ordered GeTe0.75Se0.25 (space group R3m) | PBEsol (remark: doubtful: it includes the strain energy of another functional's geometry) | energy of mixing from GeTe and GeSe in the R3m structure 12.63 meV/atom
orthorhombic platinum silicide(010) slab, 5.4 Å thick film | CHGNet 0.3.0 (machine-learned potential) | surface energy 0.8 J/m2